Calculated properties

When Cr at the Σ17 (530)[001] symmetric tilt grain boundary in bcc Mo (substituting for Mo 2.6 Å from the boundary plane, one solute atom per 0.87 nm²) is calculated with DFT-r2SCAN (remark: this method missed its lab check), the segregation energy from a substitutional site in bulk Mo (negative if bound) is -0.18 eV.
We ran DFT-r2SCAN on Zn at the Mo(110)/Ti(0001) coincidence interface (substituting on the most open Mo site, one solute atom per 1.05 nm², matched at 15:14 surface cells, rotated by 0.4°, Ti strained by 1.4% and -0.6%) (remark: not checked against measurements; an idealized interface, with no sites tried inside the Ti; the partner has distorted; may depend strongly on the coverage) and found that its segregation energy from a substitutional site in bulk Mo (negative if bound) is -0.19 eV.